DFT results

Li6CoMnN4 in I222, no. 23 by WC (remark: doubtful) => elastic Debye temperature θD 747.2 K